A two-dimensional (2D) nanosheet of Cu₂HfSe₃ (#11) (layer number N = 1) was studied in r2SCAN+D3(BJ)-ATM, where its directionally averaged hole effective mass (harmonic mean) equals 0.556 m_e.
Within DFT-PBEsol, In₃Se₂S₂ (#12) is found to have a ΔEf of -0.53 eV/atom.
Within hybrid DFT (HSE06), a neutral O vacancy (V_{O}) in YMn₇O₁₂ (#204) (supercell of 40 atoms) (remark: not the ground state) is found to have a density of electronic states g(E) within roughly 0.4 eV on either side of the Fermi level of 0.062 states/eV per atom, a spin polarization near the Fermi level of -7.54 % and a largest atomic spin magnetic moment of 4.164 Bohr magnetons.
Within DFT (r2SCAN), ScMn₂Al₅(100) (#139) (9.8 Å slab) is found to have a vacuum work function of 4.32 eV.